crystal	symmetry	functional	nearest-neighbour Sb–I distance [angstrom]	nearest-neighbour Sn–I distance [angstrom]	nearest-neighbour Cs–I distance [angstrom]
trigonal SnCsSbI6	P312, No. 149	r²SCAN+rVV10	3.04	3.17	3.74